First-principles data

Formula & Space group & Method & Result \\
\hline
NaGa₂I₃ & I4/mmm, #139 & r2SCAN+rVV10 shifted to the HSE06 gap & long-wavelength index of refraction 2.55; electronic part of the relative permittivity (ε_el) 6.49; 589 nm refractive index 2.93; birefringence in the long-wavelength limit 0.144; birefringence at 589 nm 0.328; direct optical absorption onset E_onset at 1 μm⁻¹ 2.21 eV \\
CsGeSbTe3 & P21/m & r2SCAN+rVV10 shifted to the HSE06 gap & long-wavelength index of refraction 3.56; electronic part of the relative permittivity (ε_el) 12.7; 589 nm refractive index 3.77; birefringence in the long-wavelength limit 0.895; birefringence at 589 nm 0.658; direct optical absorption onset E_onset at 1 μm⁻¹ 1.33 eV \\
LiNdOSe & P4/nmm & r2SCAN shifted to the HSE06 gap & long-wavelength index of refraction 2.25; electronic part of the relative permittivity (ε_el) 5.04; 589 nm refractive index 2.34; birefringence in the long-wavelength limit 0.088; birefringence at 589 nm 0.101; Abbe number 19 \\
Al₂Te₅ & C2/m, #12 & r2SCAN+rVV10 shifted to the HSE06 gap & long-wavelength index of refraction 3.31; electronic part of the relative permittivity (ε_el) 11.0; 589 nm refractive index 4.96; birefringence in the long-wavelength limit 1.020; birefringence at 589 nm 3.720; direct optical absorption onset E_onset at 1 μm⁻¹ 1.88 eV \\
magnesium indium sulfide (MgIn₂S₄) & R3̄m, #166 & r2SCAN+rVV10 shifted to the HSE06 gap & long-wavelength index of refraction 2.33; electronic part of the relative permittivity (ε_el) 5.41; 589 nm refractive index 2.49; birefringence in the long-wavelength limit 0.166; birefringence at 589 nm 0.182; direct optical absorption onset E_onset at 1 μm⁻¹ 2.42 eV \\
Mg₂PBr & R3̄m, #166 & r2SCAN shifted to the HSE06 gap & long-wavelength index of refraction 2.41; electronic part of the relative permittivity (ε_el) 5.79; 589 nm refractive index 2.58; birefringence in the long-wavelength limit 0.059; birefringence at 589 nm 0.097; direct optical absorption onset E_onset at 1 μm⁻¹ 2.73 eV \\
C₁₃H₁₂N₂O₄S₂ & P1̄, #2 & r2SCAN+rVV10 shifted to the HSE06 gap & long-wavelength index of refraction 1.81; electronic part of the relative permittivity (ε_el) 3.26; 589 nm refractive index 1.87; birefringence in the long-wavelength limit 0.330; birefringence at 589 nm 0.387; Abbe number 17 \\
NaSr₂LaTi₄O₁₂ & P4̄2m, #111 & r2SCAN shifted to the HSE06 gap & long-wavelength index of refraction 2.24; electronic part of the relative permittivity (ε_el) 5.03; 589 nm refractive index 2.33; birefringence in the long-wavelength limit 0.013; birefringence at 589 nm 0.014; Abbe number 18 \\
C₁₀H₆Cl₆CoN₂ & P4̄b2, #117 & r2SCAN+rVV10 shifted to the HSE06 gap & long-wavelength index of refraction 1.78; electronic part of the relative permittivity (ε_el) 3.17; 589 nm refractive index 1.81; birefringence in the long-wavelength limit 0.207; birefringence at 589 nm 0.222; Abbe number 36 \\
CuGaCrO₄ & P4₁22, #91 & r2SCAN+U shifted to the HSE06 gap & long-wavelength index of refraction 2.04; electronic part of the relative permittivity (ε_el) 4.15; 589 nm refractive index 2.09; birefringence in the long-wavelength limit 0.130; birefringence at 589 nm 0.157; Abbe number 26 \\
RaCoO₂Cl & Cmcm, #63 & r2SCAN+U shifted to the HSE06 gap & long-wavelength index of refraction 1.82; electronic part of the relative permittivity (ε_el) 3.32; 589 nm refractive index 1.87; birefringence in the long-wavelength limit 0.263; birefringence at 589 nm 0.305; Abbe number 25 \\
K₆TlF₁₂ & R3̄, #148 & r2SCAN shifted to the HSE06 gap & long-wavelength index of refraction 1.43; electronic part of the relative permittivity (ε_el) 2.05; 589 nm refractive index 1.46; birefringence in the long-wavelength limit 0.020; birefringence at 589 nm 0.021; Abbe number 26 \\
Ba2Cu2HfS5 & C2/m & r2SCAN shifted to the HSE06 gap & long-wavelength index of refraction 2.62; electronic part of the relative permittivity (ε_el) 6.88; 589 nm refractive index 2.77; birefringence in the long-wavelength limit 0.203; birefringence at 589 nm 0.273; direct optical absorption onset E_onset at 1 μm⁻¹ 1.37 eV \\
Li₂ZnF₄ & C2/m, #12 & r2SCAN shifted to the HSE06 gap & long-wavelength index of refraction 1.38; electronic part of the relative permittivity (ε_el) 1.92; 589 nm refractive index 1.39; birefringence in the long-wavelength limit 0.021; birefringence at 589 nm 0.022; Abbe number 100 \\
K₃LaP₂S₈ & P2₁/c, #14 & r2SCAN+rVV10 shifted to the HSE06 gap & long-wavelength index of refraction 2.08; electronic part of the relative permittivity (ε_el) 4.34; 589 nm refractive index 2.16; birefringence in the long-wavelength limit 0.021; birefringence at 589 nm 0.031; Abbe number 20 \\
Rb₂Cr₂US₆ & C2/m, #12 & r2SCAN+rVV10 shifted to the HSE06 gap & long-wavelength index of refraction 2.34; electronic part of the relative permittivity (ε_el) 5.45; 589 nm refractive index 2.53; birefringence in the long-wavelength limit 0.288; birefringence at 589 nm 0.503; direct optical absorption onset E_onset at 1 μm⁻¹ 1.98 eV \\